DFT results

Co2FeGe (P4/mmm) / DFT-r2SCAN / ρλ along the worst axis 15.0 ×10⁻¹⁶ Ω m² / degree of transport spin polarisation 88 %
Si (I-43m) / DFT-HSE06 / theoretical minimum direct band gap 2.03 eV / theoretical energy gap including spin-orbit interaction 1.91 eV; vs measured: Si (Fd-3m): smallest direct gap 3.37 eV (298 K); Si (diamond structure, Fd-3m): band gap 1.1 eV (0 K)
C2Br2F4 (P21/c) / r2SCAN+rVV10 shifted to the HSE06 gap / principal index of refraction at λ = 589 nm with vibration direction 11° from c 1.54 / refractive index nb at 589 nm 1.58 / index of refraction at 589 nm along a principal axis tilted 34° from a 1.76
RbSb2Se4 (P-1) / r2SCAN+rVV10 / Se–Se nearest-neighbor distance 2.39 angstrom / NN Sb–Se separation 2.57 angstrom / NN Rb–Se separation 3.44 angstrom
Er3Os (Pnma) / DFT-r2SCAN / elastic constant C44 29.9 GPa / elastic constant C55 45.1 GPa / elastic constant C66 41.1 GPa
Sr2PdGa10 (I4/mmm) / DFT-r2SCAN / mean atoms-in-molecules (AIM) basin volume for Sr 19.2 Å³ / mean atoms-in-molecules (AIM) basin volume for Pd 20.3 Å³ / mean atoms-in-molecules (AIM) basin volume for Ga 20.1 Å³
C3H3InO6 (P63) / r2SCAN+rVV10 / effective hole mass parallel to the ab plane 24 m0 / mh* along c 5.4 m0
Er10Mn13C18 (I-43m) / DFT-r2SCAN / mean atoms-in-molecules (AIM) basin volume for Er 13.6 Å³ / mean atoms-in-molecules (AIM) basin volume for Mn 11.2 Å³ / mean atoms-in-molecules (AIM) basin volume for C 12.7 Å³
half-Heusler HfRuSb / DFT-r2SCAN (remark: metallic, and in good metals electrons carry most of the heat) / electronic thermal conductivity from the Wiedemann–Franz law at 300 K 14 W/(m·K) / K/G 3.00 / vl 4.55 km s⁻¹ / shear sound velocity 2.19 km s⁻¹ / average elastic wave velocity vm 2.46 km s⁻¹ / Debye temperature θD 267 K / minimum lattice thermal conductivity κ_min 0.66 W/(m·K)
C7H7BrOS (P212121) / r2SCAN+rVV10 / me* 4.10 m0
FrPt2Se3 (R-3m) / r2SCAN+rVV10 shifted to the HSE06 gap / n∞ 2.90 / high-frequency dielectric constant 8.42 / real part of the complex refractive index at 589 nm 3.86 / Δn(λ → ∞) 0.602 / birefringence at 589 nm 1.569 / direct absorption edge (α = 1 μm⁻¹) 1.87 eV
Cs2ZnPb (Cmcm) / DFT-r2SCAN / electron density-of-states effective mass 0.19 m0 / effective DOS Nc (T = 300 K) 2.1e+18 cm⁻³ / energy distance from the lowest conduction band to the next 0.10 eV / mh 1.4 m0 / hole DOS effective mass 1.6 m0 / VB effective density of states at 300 K 5.3e+19 cm⁻³
Pd3Cu3B (Fd-3m) / DFT-r2SCAN / average Pd Bader charge -0.17 e / average Cu Bader charge 0.11 e / average B Bader charge 0.20 e
CsCoRhSe3 (P21/m) / r2SCAN+rVV10 shifted to the HSE06 gap / RI at 589 nm (almost normal to the bc plane) 2.82 / real part of the refractive index for E ∥ c at 589 nm 3.69 / real part of the refractive index at 589 nm with the electric field 4° off the b axis 3.86
YNiBN (P4/nmm) / DFT-r2SCAN / formation energy -1.2 eV per atom
Pr2US5 (Pnma) / DFT-r2SCAN / bulk modulus K 76 GPa
Sc2GeN (P63/mmc) / DFT-r2SCAN / NN Sc–N separation 2.23 angstrom / NN Sc–Ge separation 2.86 angstrom
Ba6PdAg5 (Cmmm) / DFT-r2SCAN / formation energy -0.3 eV per atom
RbAgNiCl6 (P312) / r2SCAN+U+rVV10 shifted to the HSE06 gap / theoretical absorption onset energy minus bandgap 0.22 eV / direct absorption edge (α = 10 μm⁻¹) 1.91 eV / 589 nm absorption coefficient due to k-conserving transitions 26 per μm / ideal solar conversion efficiency of a 0.5 micron thick PV cell without phonon-assisted absorption 21.4 %
Fr2Zn3F8 (C2/m) / DFT-r2SCAN / NN Zn–F separation 1.99 angstrom / NN Fr–F separation 2.88 angstrom
BaLa2CdO5 (I4/mcm) / r2SCAN shifted to the HSE06 gap / direct absorption edge (α = 1 μm⁻¹) 4.43 eV / theoretical absorption onset energy minus bandgap 0.14 eV / direct absorption edge (α = 10 μm⁻¹) 5.24 eV / 589 nm absorption coefficient due to k-conserving transitions 0.00 per μm / ideal solar conversion efficiency of a 0.5 micron thick PV cell without phonon-assisted absorption 0.0 %
CsZnUTe3 (Cmcm) / DFT-HSE06 / theoretical band-gap energy 1.3 eV
GaHfF5 (C2/c) / DFT-r2SCAN / effective hole mass along a direction tilted 6° from the normal to the a–b plane 1.2 m0 / b-axis hole mass mh,b 2.5 m0 / effective hole mass along a direction 6° from the a axis 3.2 m0
InSn2Se4 (I-42d) / r2SCAN+rVV10 (remark: metallic, and in good metals electrons carry most of the heat) / K/G 2.24 / vl 3.21 km s⁻¹ / shear sound velocity 1.70 km s⁻¹ / average elastic wave velocity vm 1.90 km s⁻¹ / Debye temperature θD 186 K / minimum lattice thermal conductivity κ_min 0.40 W/(m·K)